isolated Hf adatom at the B-type step (triangular microfacet) on Pt(111) by r²SCAN+rVV10 (remark: this method missed its lab check on barriers; the adatom is metastable, as it's lower once it enters or rearranges the surface; the slab's magnetism may be an artefact) => hopping barrier on the upper terrace 0.175 eV, hopping barrier along the step's foot 0.667 eV, barrier for descending the step by a hop, from its upper edge 0.820 eV, Ehrlich-Schwoebel barrier by a hop (descent saddle less terrace saddle) 1.083 eV, barrier for descending the step by exchange, from its upper edge 0.050 eV, Ehrlich-Schwoebel barrier by exchange (descent saddle less terrace saddle) 0.314 eV
Hf monomer at an A step (square microfacet) on Ru(0001) by PBEsol (remark: the same calculation in r2SCAN+rVV10 missed its lab check on barriers) => hopping barrier on the upper terrace 0.322 eV, hopping barrier along the step's foot 0.633 eV, barrier for descending the step by a hop, from its upper edge 0.833 eV, Ehrlich-Schwoebel barrier by a hop (descent saddle less terrace saddle) 0.922 eV, barrier for descending the step by exchange, from its upper edge 0.462 eV, Ehrlich-Schwoebel barrier by exchange (descent saddle less terrace saddle) 0.552 eV
isolated Ag adatom at the B-type step (triangular microfacet) on Rh(111) by r²SCAN+rVV10 (remark: this method missed its lab check on barriers; the slab's magnetism may be an artefact) => hopping barrier on the upper terrace 0.087 eV, hopping barrier along the step's foot 0.420 eV, barrier for descending the step by a hop, from its upper edge 0.512 eV, Ehrlich-Schwoebel barrier by a hop (descent saddle less terrace saddle) 0.474 eV, barrier for descending the step by exchange, from its upper edge 0.801 eV, Ehrlich-Schwoebel barrier by exchange (descent saddle less terrace saddle) 0.762 eV
isolated Al adatom at the B-type step (triangular microfacet) on Mg(0001) by PBEsol (remark: the same calculation in r2SCAN+rVV10 missed its lab check on barriers; the adatom is metastable, as it's lower once it enters or rearranges the surface) => hopping barrier on the upper terrace 0.021 eV, hopping barrier along the step's foot 0.245 eV, barrier for descending the step by a hop, from its upper edge 0.401 eV, Ehrlich-Schwoebel barrier by a hop (descent saddle less terrace saddle) 0.380 eV, barrier for descending the step by exchange, from its upper edge 0.011 eV, Ehrlich-Schwoebel barrier by exchange (descent saddle less terrace saddle) -0.010 eV
isolated In adatom at the B-type step (triangular microfacet) on Hf(0001) by RPBE (remark: the same calculation in r2SCAN+rVV10 missed its lab check on barriers) => hopping barrier on the upper terrace 0.183 eV, barrier for descending the step by a hop, from its upper edge 0.701 eV, Ehrlich-Schwoebel barrier by a hop (descent saddle less terrace saddle) 0.558 eV, barrier for descending the step by exchange, from its upper edge 0.464 eV, Ehrlich-Schwoebel barrier by exchange (descent saddle less terrace saddle) 0.320 eV
single Ir adatom at an Co-substituted B-type step of Ir(111), with every second edge atom replaced by Co by r²SCAN+rVV10 (remark: this method missed its lab check on barriers; the adatom is metastable, as it's lower once it enters or rearranges the surface; the added element's arrangement is assumed) => hopping barrier on the upper terrace 0.378 eV, hopping barrier along the step's foot 0.881 eV, barrier for descending the step by a hop, from its upper edge 0.763 eV, Ehrlich-Schwoebel barrier by a hop (descent saddle less terrace saddle) 0.235 eV, barrier for descending the step by exchange, from its upper edge 0.495 eV, Ehrlich-Schwoebel barrier by exchange (descent saddle less terrace saddle) -0.033 eV
Mg/Ag(100), single adatom at a close-packed step by r²SCAN+rVV10 (remark: this method missed its lab check on barriers) => hopping barrier on the upper terrace 0.367 eV, hopping barrier along the step's foot 0.258 eV, barrier for descending the step by a hop, from its upper edge 0.541 eV, Ehrlich-Schwoebel barrier by a hop (descent saddle less terrace saddle) 0.294 eV, barrier for descending the step by exchange, from its upper edge 0.392 eV, Ehrlich-Schwoebel barrier by exchange (descent saddle less terrace saddle) 0.145 eV
isolated Pd adatom at the B-type step (triangular microfacet) on Al(111) by RPBE (remark: the same calculation in r2SCAN+rVV10 missed its lab check on barriers; the adatom is metastable, as it's lower once it enters or rearranges the surface) => hopping barrier on the upper terrace 0.051 eV, hopping barrier along the step's foot 0.535 eV, barrier for descending the step by a hop, from its upper edge 0.532 eV, Ehrlich-Schwoebel barrier by a hop (descent saddle less terrace saddle) 0.401 eV, barrier for descending the step by exchange, from its upper edge 0.073 eV, Ehrlich-Schwoebel barrier by exchange (descent saddle less terrace saddle) -0.059 eV
isolated Sn adatom at the B-type step (triangular microfacet) on Cu(111) by r²SCAN+rVV10 (remark: this method missed its lab check on barriers) => hopping barrier on the upper terrace 0.043 eV, hopping barrier along the step's foot 0.298 eV, barrier for descending the step by a hop, from its upper edge 0.559 eV, Ehrlich-Schwoebel barrier by a hop (descent saddle less terrace saddle) 0.510 eV, barrier for descending the step by exchange, from its upper edge 0.094 eV, Ehrlich-Schwoebel barrier by exchange (descent saddle less terrace saddle) 0.046 eV
Pt monomer at an A step (square microfacet) on Ni(111) by r²SCAN+rVV10 (remark: this method missed its lab check on barriers) => hopping barrier on the upper terrace 0.129 eV, hopping barrier along the step's foot 0.628 eV, barrier for descending the step by a hop, from its upper edge 0.746 eV, Ehrlich-Schwoebel barrier by a hop (descent saddle less terrace saddle) 0.619 eV, barrier for descending the step by exchange, from its upper edge 0.092 eV, Ehrlich-Schwoebel barrier by exchange (descent saddle less terrace saddle) -0.036 eV
a single Nb adatom at a B step (with a triangular microfacet) of Au(111) by r²SCAN+rVV10 (remark: this method missed its lab check on barriers) => hopping barrier on the upper terrace 0.157 eV
a single Au adatom at a B step (with a triangular microfacet) of Ti(0001) by r²SCAN+rVV10 (remark: this method missed its lab check on barriers; the program warned about an electronic state) => hopping barrier on the upper terrace 0.124 eV, Ehrlich-Schwoebel barrier by a hop (descent saddle less terrace saddle) 0.415 eV, Ehrlich-Schwoebel barrier by exchange (descent saddle less terrace saddle) 0.095 eV
isolated Cu adatom at the B-type step (triangular microfacet) on Zr(0001) by PBEsol (remark: the same calculation in r2SCAN+rVV10 missed its lab check on barriers) => hopping barrier on the upper terrace 0.040 eV, hopping barrier along the step's foot 0.215 eV, barrier for descending the step by a hop, from its upper edge 0.789 eV, Ehrlich-Schwoebel barrier by a hop (descent saddle less terrace saddle) 0.792 eV, barrier for descending the step by exchange, from its upper edge 0.251 eV, Ehrlich-Schwoebel barrier by exchange (descent saddle less terrace saddle) 0.254 eV
isolated Au adatom at the B-type step (triangular microfacet) on Os(0001) by RPBE (remark: the same calculation in r2SCAN+rVV10 missed its lab check on barriers) => hopping barrier on the upper terrace 0.116 eV, hopping barrier along the step's foot 0.337 eV, barrier for descending the step by a hop, from its upper edge 0.307 eV, Ehrlich-Schwoebel barrier by a hop (descent saddle less terrace saddle) 0.013 eV